First-principles data

low-cristobalite SiO₂ (101) facet terminated by single silanols at 4.9/nm², Hf atom (in Cl2HfO; bonded to O and 2 Cl, and to 2 O of the surface) of the adsorbed product of the step O-HfCl3* + O → O-HfOCl2* + Cl (earlier: HfCl4 binds at O-H and loses Cl as HCl), coverage 0.61 per nm² by r2SCAN ΔSCF on r2SCAN+rVV10 geometries (remark: not checked against measurements; the product may have lower forms; less sure, as electrons probably drifted into a level that the hole pulls down; less sure for a transition metal in a compound) => core-level Hf 4f7/2 binding-energy shift (relative to Hf bonded to 4 Cl in gaseous HfCl4) -1.18 eV, final-state (screening) part of the Hf 4f7/2 shift (relative to Hf bonded to 4 Cl in gaseous HfCl4) -0.52 eV
bare, unpassivated (1̄11) surface of the monoclinic polymorph of HfO₂, surface Hf atom (bonded to 6 O, and to Si of the adsorbate; 1.3 Å below the adsorbate-free surface's top heavy atom) beside reacted Si2H6 (split into SiH3 (on O) and SiH3 (on Hf)), coverage 0.76 per nm² by PBEsol ΔSCF on r2SCAN+rVV10 geometries (remark: its lab check passed, but had no case like this; other products may be lower; less sure for a transition metal in a compound) => core-level Hf 4f7/2 binding-energy shift (relative to the substrate's own line) -0.21 eV